DFT results

* IrAl (Pm-3m), Re diffusion by exchange with a vacancy, substitutional on the Al site, paired with V_Al: DFT (r2SCAN) Bader charge on Re at the saddle point -1.74 e, magnetic moment of Re at the transition state 0 Bohr magnetons, relaxation volume at the saddle point 5.0 Å³, shortest Re–Al separation in the transition-state geometry 2.34 angstrom, shortest Re–Ir separation in the transition-state geometry 2.48 angstrom